With rev-vdW-DF2, we obtain for O in place of one Ir atom 0.3 Å below the Al/Ir-terminated IrAl(110) surface (O relaxes off the site) (remark: metastable, as the impurity lies lower away from the site) a vertical position of O above the clean surface's outermost atoms of 0.99 Å, a shift of O from its lattice site of 2.25 Å, a shortest d(O–Al) of 1.75 Å, a shortest d(O–Ir) of 2.00 Å, an O Bader charge of -1.18 e and a max. host atom displacement of 0.18 Å.
Calculations on one substitutional oxygen atom on the molybdenum sublattice 1.2 Å below the hexagonal MoSi2(10-11) surface terminated by silicon (oxygen relaxes away from the ideal site) with rev-vdW-DF2 yield a vertical position of O above the clean surface's outermost atoms of 0.33 Å, a shift of O from its lattice site of 1.97 Å, a shortest d(O–Si) of 1.70 Å, an O Bader charge of -1.57 e and a max. host atom displacement of 1.00 Å.
Calculations on atomic O on the Si-terminated tetragonal WSi2(112) surface (most favorable site of the most weakly adsorbed atom at a surface coverage of 4.8 O atoms per nm² (4 per supercell), the rest left on the surface) with rev-vdW-DF2 yield a vertical position of O above the clean surface's outermost atoms of 0.75 Å, a shortest d(O–Si) of 1.71 Å, a minimum separation between this O and the remaining O adatoms of 4.54 Å and an O Bader charge of -1.59 e.
Calculations on the transition state for O diffusion into Ru(10-10) (between the most stable adsorbed and absorbed (≤ 2.15 Å deep) states of O, at 1.4 atoms/nm²) with rev-vdW-DF2 yield a vertical position of O above the clean surface's outermost atoms of -0.73 Å, a shortest d(O–Ru) of 1.90 Å and an O Bader charge of -0.94 e.